r2SCAN shifted to the HSE06 gap gives Cs<sub>4</sub>PbMg<sub>3</sub>F<sub>12</sub> (space group R-3m) a lowest photon energy with direct absorption coefficient α<sub>dir</sub> ≥ 1 μm⁻¹ of 7.15 eV, a calculated onset energy in excess of the band gap E<sub>g</sub> of 0.42 eV, a lowest photon energy with direct absorption coefficient α<sub>dir</sub> ≥ 10 μm⁻¹ of 7.24 eV, a direct-transition absorption coefficient α(589 nm) of 0.00 per μm and a photovoltaic efficiency limit of a 0.5 μm film from direct optical transitions of 0.0 %.
r2SCAN shifted to the HSE06 gap gives CaMg<sub>2</sub>(SO<sub>4</sub>)<sub>3</sub> (space group P6<sub>3</sub>/m) a lowest photon energy with direct absorption coefficient α<sub>dir</sub> ≥ 1 μm⁻¹ of 8.32 eV, a calculated onset energy in excess of the band gap E<sub>g</sub> of 0.48 eV, a lowest photon energy with direct absorption coefficient α<sub>dir</sub> ≥ 10 μm⁻¹ of 9.07 eV, a direct-transition absorption coefficient α(589 nm) of 0.00 per μm and a photovoltaic efficiency limit of a 0.5 μm film from direct optical transitions of 0.0 %.
r2SCAN+rVV10 shifted to the HSE06 gap predicts that Tl<sub>2</sub>HfBr<sub>4</sub>F<sub>2</sub> (space group C2/m) has a lowest photon energy with direct absorption coefficient α<sub>dir</sub> ≥ 1 μm⁻¹ of 4.56 eV, a calculated onset energy in excess of the band gap E<sub>g</sub> of 0.40 eV, a lowest photon energy with direct absorption coefficient α<sub>dir</sub> ≥ 10 μm⁻¹ of 4.67 eV, a direct-transition absorption coefficient α(589 nm) of 0.00 per μm and a photovoltaic efficiency limit of a 0.5 μm film from direct optical transitions of 0.0 %.
r2SCAN shifted to the HSE06 gap predicts that Sm3Si6N11 (space group P4bm) (remark: 4f levels left out) has a lowest photon energy with direct absorption coefficient α<sub>dir</sub> ≥ 1 μm⁻¹ of 4.62 eV, a calculated onset energy in excess of the band gap E<sub>g</sub> of 0.43 eV, a lowest photon energy with direct absorption coefficient α<sub>dir</sub> ≥ 10 μm⁻¹ of 4.81 eV, a direct-transition absorption coefficient α(589 nm) of 0.00 per μm and a photovoltaic efficiency limit of a 0.5 μm film from direct optical transitions of 0.0 %.
r2SCAN+rVV10 shifted to the HSE06 gap predicts that C<sub>22</sub>H<sub>22</sub>MnN<sub>8</sub>O<sub>6</sub>S<sub>2</sub> (space group P-1) has a lowest photon energy with direct absorption coefficient α<sub>dir</sub> ≥ 1 μm⁻¹ of 3.60 eV, a calculated onset energy in excess of the band gap E<sub>g</sub> of 0.84 eV, a lowest photon energy with direct absorption coefficient α<sub>dir</sub> ≥ 10 μm⁻¹ of 4.83 eV, a direct-transition absorption coefficient α(589 nm) of 0.00 per μm and a photovoltaic efficiency limit of a 0.5 μm film from direct optical transitions of 0.7 %.
r2SCAN+rVV10 shifted to the HSE06 gap predicts that C<sub>10</sub>H<sub>10</sub>Cl<sub>6</sub>CoN<sub>2</sub> (space group P-1) has a lowest photon energy with direct absorption coefficient α<sub>dir</sub> ≥ 1 μm⁻¹ of 3.49 eV, a calculated onset energy in excess of the band gap E<sub>g</sub> of 0.06 eV, a lowest photon energy with direct absorption coefficient α<sub>dir</sub> ≥ 10 μm⁻¹ of 5.39 eV, a direct-transition absorption coefficient α(589 nm) of 0.00 per μm and a photovoltaic efficiency limit of a 0.5 μm film from direct optical transitions of 0.8 %.
r2SCAN shifted to the HSE06 gap predicts that Cs2Ca(TeO3)2 (space group R-3m) has a lowest photon energy with direct absorption coefficient α<sub>dir</sub> ≥ 1 μm⁻¹ of 5.06 eV, a calculated onset energy in excess of the band gap E<sub>g</sub> of 0.12 eV, a lowest photon energy with direct absorption coefficient α<sub>dir</sub> ≥ 10 μm⁻¹ of 5.07 eV, a direct-transition absorption coefficient α(589 nm) of 0.00 per μm and a photovoltaic efficiency limit of a 0.5 μm film from direct optical transitions of 0.0 %.
r2SCAN shifted to the HSE06 gap predicts that CaReF<sub>6</sub> (space group R-3) has a lowest photon energy with direct absorption coefficient α<sub>dir</sub> ≥ 1 μm⁻¹ of 4.28 eV, a calculated onset energy in excess of the band gap E<sub>g</sub> of 0.03 eV, a lowest photon energy with direct absorption coefficient α<sub>dir</sub> ≥ 10 μm⁻¹ of 8.28 eV, a direct-transition absorption coefficient α(589 nm) of 0.00 per μm and a photovoltaic efficiency limit of a 0.5 μm film from direct optical transitions of 0.0 %.
r2SCAN shifted to the HSE06 gap gives La<sub>2</sub>YScO<sub>6</sub> (space group P2<sub>1</sub>/c) a lowest photon energy with direct absorption coefficient α<sub>dir</sub> ≥ 1 μm⁻¹ of 6.24 eV, a calculated onset energy in excess of the band gap E<sub>g</sub> of 0.14 eV, a lowest photon energy with direct absorption coefficient α<sub>dir</sub> ≥ 10 μm⁻¹ of 6.52 eV, a direct-transition absorption coefficient α(589 nm) of 0.00 per μm and a photovoltaic efficiency limit of a 0.5 μm film from direct optical transitions of 0.0 %.
r2SCAN+rVV10 shifted to the HSE06 gap predicts that Cs<sub>2</sub>LiPuI<sub>6</sub> (space group C2/m) has a lowest photon energy with direct absorption coefficient α<sub>dir</sub> ≥ 1 μm⁻¹ of 3.31 eV, a calculated onset energy in excess of the band gap E<sub>g</sub> of 0.19 eV, a lowest photon energy with direct absorption coefficient α<sub>dir</sub> ≥ 10 μm⁻¹ of 5.24 eV, a direct-transition absorption coefficient α(589 nm) of 0.00 per μm and a photovoltaic efficiency limit of a 0.5 μm film from direct optical transitions of 0.5 %.
r2SCAN+rVV10 shifted to the HSE06 gap predicts that C<sub>9</sub>H<sub>13</sub>Cl<sub>2</sub>CuN<sub>3</sub> (space group P-1) has a lowest photon energy with direct absorption coefficient α<sub>dir</sub> ≥ 1 μm⁻¹ of 3.28 eV, a calculated onset energy in excess of the band gap E<sub>g</sub> of 0.06 eV, a lowest photon energy with direct absorption coefficient α<sub>dir</sub> ≥ 10 μm⁻¹ of 4.05 eV, a direct-transition absorption coefficient α(589 nm) of 0.00 per μm and a photovoltaic efficiency limit of a 0.5 μm film from direct optical transitions of 1.6 %.
r2SCAN+rVV10 shifted to the HSE06 gap gives RbNaPtCl<sub>6</sub> (space group P312) a lowest photon energy with direct absorption coefficient α<sub>dir</sub> ≥ 1 μm⁻¹ of 3.71 eV, a calculated onset energy in excess of the band gap E<sub>g</sub> of 0.10 eV, a lowest photon energy with direct absorption coefficient α<sub>dir</sub> ≥ 10 μm⁻¹ of 4.14 eV, a direct-transition absorption coefficient α(589 nm) of 0.00 per μm and a photovoltaic efficiency limit of a 0.5 μm film from direct optical transitions of 0.5 %.
r2SCAN+rVV10 shifted to the HSE06 gap gives C9H3N3 (space group P21) a lowest photon energy with direct absorption coefficient α<sub>dir</sub> ≥ 1 μm⁻¹ of 4.53 eV, a calculated onset energy in excess of the band gap E<sub>g</sub> of 0.02 eV, a lowest photon energy with direct absorption coefficient α<sub>dir</sub> ≥ 10 μm⁻¹ of 4.60 eV, a direct-transition absorption coefficient α(589 nm) of 0.00 per μm and a photovoltaic efficiency limit of a 0.5 μm film from direct optical transitions of 0.0 %.
r2SCAN+rVV10 shifted to the HSE06 gap predicts that Cs<sub>4</sub>Sr<sub>3</sub>Br<sub>10</sub> (space group I4/mmm) has a lowest photon energy with direct absorption coefficient α<sub>dir</sub> ≥ 1 μm⁻¹ of 5.62 eV, a calculated onset energy in excess of the band gap E<sub>g</sub> of 0.18 eV, a lowest photon energy with direct absorption coefficient α<sub>dir</sub> ≥ 10 μm⁻¹ of 6.51 eV, a direct-transition absorption coefficient α(589 nm) of 0.00 per μm and a photovoltaic efficiency limit of a 0.5 μm film from direct optical transitions of 0.0 %.
r2SCAN+U+rVV10 shifted to the HSE06 gap predicts that Ti2BrCl3 (space group Pmn21) has a lowest photon energy with direct absorption coefficient α<sub>dir</sub> ≥ 1 μm⁻¹ of 2.81 eV, a calculated onset energy in excess of the band gap E<sub>g</sub> of 0.22 eV, a lowest photon energy with direct absorption coefficient α<sub>dir</sub> ≥ 10 μm⁻¹ of 2.87 eV, a direct-transition absorption coefficient α(589 nm) of 0.00 per μm and a photovoltaic efficiency limit of a 0.5 μm film from direct optical transitions of 5.2 %.
r2SCAN shifted to the HSE06 gap gives SrBi<sub>6</sub>V<sub>4</sub>O<sub>20</sub> (space group P-1) a lowest photon energy with direct absorption coefficient α<sub>dir</sub> ≥ 1 μm⁻¹ of 4.14 eV, a calculated onset energy in excess of the band gap E<sub>g</sub> of 0.11 eV, a lowest photon energy with direct absorption coefficient α<sub>dir</sub> ≥ 10 μm⁻¹ of 4.37 eV, a direct-transition absorption coefficient α(589 nm) of 0.00 per μm and a photovoltaic efficiency limit of a 0.5 μm film from direct optical transitions of 0.0 %.
r2SCAN+rVV10 shifted to the HSE06 gap predicts that cotunnite-type stannous chloride (space group Pnma) has a lowest photon energy with direct absorption coefficient α<sub>dir</sub> ≥ 1 μm⁻¹ of 4.16 eV, a calculated onset energy in excess of the band gap E<sub>g</sub> of 0.26 eV, a lowest photon energy with direct absorption coefficient α<sub>dir</sub> ≥ 10 μm⁻¹ of 4.40 eV, a direct-transition absorption coefficient α(589 nm) of 0.00 per μm and a photovoltaic efficiency limit of a 0.5 μm film from direct optical transitions of 0.0 %.
r2SCAN shifted to the HSE06 gap predicts that Na<sub>2</sub>CdSi<sub>2</sub>S<sub>6</sub> (space group Cc) has a lowest photon energy with direct absorption coefficient α<sub>dir</sub> ≥ 1 μm⁻¹ of 4.21 eV, a calculated onset energy in excess of the band gap E<sub>g</sub> of 0.11 eV, a lowest photon energy with direct absorption coefficient α<sub>dir</sub> ≥ 10 μm⁻¹ of 4.64 eV, a direct-transition absorption coefficient α(589 nm) of 0.00 per μm and a photovoltaic efficiency limit of a 0.5 μm film from direct optical transitions of 0.0 %.
r2SCAN shifted to the HSE06 gap predicts that CaOBr<sub>2</sub> (space group Cm) has a lowest photon energy with direct absorption coefficient α<sub>dir</sub> ≥ 1 μm⁻¹ of 3.92 eV, a calculated onset energy in excess of the band gap E<sub>g</sub> of 0.42 eV, a lowest photon energy with direct absorption coefficient α<sub>dir</sub> ≥ 10 μm⁻¹ of 4.34 eV, a direct-transition absorption coefficient α(589 nm) of 0.00 per μm and a photovoltaic efficiency limit of a 0.5 μm film from direct optical transitions of 0.1 %.
r2SCAN+U+rVV10 shifted to the HSE06 gap gives MnPaBr6 (space group R-3) a lowest photon energy with direct absorption coefficient α<sub>dir</sub> ≥ 1 μm⁻¹ of 4.60 eV, a calculated onset energy in excess of the band gap E<sub>g</sub> of 1.44 eV, a lowest photon energy with direct absorption coefficient α<sub>dir</sub> ≥ 10 μm⁻¹ of 5.13 eV, a direct-transition absorption coefficient α(589 nm) of 0.00 per μm and a photovoltaic efficiency limit of a 0.5 μm film from direct optical transitions of 0.4 %.
r2SCAN shifted to the HSE06 gap gives Na<sub>3</sub>Ca<sub>2</sub>PuO<sub>6</sub> (space group C2/m) a lowest photon energy with direct absorption coefficient α<sub>dir</sub> ≥ 1 μm⁻¹ of 3.64 eV, a calculated onset energy in excess of the band gap E<sub>g</sub> of 0.49 eV, a lowest photon energy with direct absorption coefficient α<sub>dir</sub> ≥ 10 μm⁻¹ of 5.37 eV, a direct-transition absorption coefficient α(589 nm) of 0.00 per μm and a photovoltaic efficiency limit of a 0.5 μm film from direct optical transitions of 0.6 %.
r2SCAN shifted to the HSE06 gap gives zinc hexafluorogermanate (space group R-3) a lowest photon energy with direct absorption coefficient α<sub>dir</sub> ≥ 1 μm⁻¹ of 7.87 eV, a calculated onset energy in excess of the band gap E<sub>g</sub> of 0.60 eV, a lowest photon energy with direct absorption coefficient α<sub>dir</sub> ≥ 10 μm⁻¹ of 8.51 eV, a direct-transition absorption coefficient α(589 nm) of 0.00 per μm and a photovoltaic efficiency limit of a 0.5 μm film from direct optical transitions of 0.0 %.
r2SCAN shifted to the HSE06 gap predicts that BaAl<sub>2</sub>TeO<sub>6</sub> (space group C2/c) has a lowest photon energy with direct absorption coefficient α<sub>dir</sub> ≥ 1 μm⁻¹ of 4.68 eV, a calculated onset energy in excess of the band gap E<sub>g</sub> of 0.02 eV, a lowest photon energy with direct absorption coefficient α<sub>dir</sub> ≥ 10 μm⁻¹ of 4.95 eV, a direct-transition absorption coefficient α(589 nm) of 0.00 per μm and a photovoltaic efficiency limit of a 0.5 μm film from direct optical transitions of 0.0 %.
r2SCAN+rVV10 shifted to the HSE06 gap predicts that Li<sub>2</sub>MgI<sub>2</sub>Br<sub>2</sub> (space group Cmmm) has a lowest photon energy with direct absorption coefficient α<sub>dir</sub> ≥ 1 μm⁻¹ of 5.30 eV, a calculated onset energy in excess of the band gap E<sub>g</sub> of 0.70 eV, a lowest photon energy with direct absorption coefficient α<sub>dir</sub> ≥ 10 μm⁻¹ of 5.95 eV, a direct-transition absorption coefficient α(589 nm) of 0.00 per μm and a photovoltaic efficiency limit of a 0.5 μm film from direct optical transitions of 0.0 %.
r2SCAN shifted to the HSE06 gap predicts that Li3SmHo2S6 (space group C2/m) (remark: 4f levels left out) has a lowest photon energy with direct absorption coefficient α<sub>dir</sub> ≥ 1 μm⁻¹ of 3.80 eV, a calculated onset energy in excess of the band gap E<sub>g</sub> of 0.99 eV, a lowest photon energy with direct absorption coefficient α<sub>dir</sub> ≥ 10 μm⁻¹ of 3.88 eV, a direct-transition absorption coefficient α(589 nm) of 0.00 per μm and a photovoltaic efficiency limit of a 0.5 μm film from direct optical transitions of 0.2 %.
r2SCAN shifted to the HSE06 gap predicts that strontium stannate (space group C222<sub>1</sub>) has a lowest photon energy with direct absorption coefficient α<sub>dir</sub> ≥ 1 μm⁻¹ of 4.10 eV, a calculated onset energy in excess of the band gap E<sub>g</sub> of 0.38 eV, a lowest photon energy with direct absorption coefficient α<sub>dir</sub> ≥ 10 μm⁻¹ of 5.22 eV, a direct-transition absorption coefficient α(589 nm) of 0.00 per μm and a photovoltaic efficiency limit of a 0.5 μm film from direct optical transitions of 0.1 %.
r2SCAN+U shifted to the HSE06 gap predicts that MgNiGe2O6 (space group P21/c) has a lowest photon energy with direct absorption coefficient α<sub>dir</sub> ≥ 1 μm⁻¹ of 4.79 eV, a calculated onset energy in excess of the band gap E<sub>g</sub> of 0.60 eV, a lowest photon energy with direct absorption coefficient α<sub>dir</sub> ≥ 10 μm⁻¹ of 5.59 eV, a direct-transition absorption coefficient α(589 nm) of 0.00 per μm and a photovoltaic efficiency limit of a 0.5 μm film from direct optical transitions of 0.0 %.
r2SCAN shifted to the HSE06 gap + spin-orbit coupling gives K<sub>2</sub>BiMoO<sub>4</sub>(PO<sub>4</sub>) (space group Ibca) a lowest photon energy with direct absorption coefficient α<sub>dir</sub> ≥ 1 μm⁻¹ of 4.61 eV, a calculated onset energy in excess of the band gap E<sub>g</sub> of 0.11 eV, a lowest photon energy with direct absorption coefficient α<sub>dir</sub> ≥ 10 μm⁻¹ of 4.63 eV, a direct-transition absorption coefficient α(589 nm) of 0.00 per μm and a photovoltaic efficiency limit of a 0.5 μm film from direct optical transitions of 0.0 %.
r2SCAN+rVV10 shifted to the HSE06 gap predicts that Li<sub>2</sub>PaSnCl<sub>8</sub> (space group P-1) has a lowest photon energy with direct absorption coefficient α<sub>dir</sub> ≥ 1 μm⁻¹ of 4.74 eV, a calculated onset energy in excess of the band gap E<sub>g</sub> of 1.44 eV, a lowest photon energy with direct absorption coefficient α<sub>dir</sub> ≥ 10 μm⁻¹ of 5.96 eV, a direct-transition absorption coefficient α(589 nm) of 0.00 per μm and a photovoltaic efficiency limit of a 0.5 μm film from direct optical transitions of 0.2 %.
r2SCAN shifted to the HSE06 gap predicts that Cs<sub>2</sub>Ac<sub>2</sub>PuO<sub>6</sub> (space group C2/m) has a lowest photon energy with direct absorption coefficient α<sub>dir</sub> ≥ 1 μm⁻¹ of 4.38 eV, a calculated onset energy in excess of the band gap E<sub>g</sub> of 1.17 eV, a lowest photon energy with direct absorption coefficient α<sub>dir</sub> ≥ 10 μm⁻¹ of 5.66 eV, a direct-transition absorption coefficient α(589 nm) of 0.00 per μm and a photovoltaic efficiency limit of a 0.5 μm film from direct optical transitions of 0.9 %.
r2SCAN shifted to the HSE06 gap gives La<sub>2</sub>GeS<sub>5</sub> (space group P2<sub>1</sub>/c) a lowest photon energy with direct absorption coefficient α<sub>dir</sub> ≥ 1 μm⁻¹ of 3.24 eV, a calculated onset energy in excess of the band gap E<sub>g</sub> of 0.23 eV, a lowest photon energy with direct absorption coefficient α<sub>dir</sub> ≥ 10 μm⁻¹ of 3.70 eV, a direct-transition absorption coefficient α(589 nm) of 0.00 per μm and a photovoltaic efficiency limit of a 0.5 μm film from direct optical transitions of 2.4 %.
r2SCAN+rVV10 shifted to the HSE06 gap gives Cs<sub>2</sub>MnSe<sub>2</sub> (space group Ibam) a lowest photon energy with direct absorption coefficient α<sub>dir</sub> ≥ 1 μm⁻¹ of 3.47 eV, a calculated onset energy in excess of the band gap E<sub>g</sub> of 0.27 eV, a lowest photon energy with direct absorption coefficient α<sub>dir</sub> ≥ 10 μm⁻¹ of 3.70 eV, a direct-transition absorption coefficient α(589 nm) of 0.00 per μm and a photovoltaic efficiency limit of a 0.5 μm film from direct optical transitions of 1.2 %.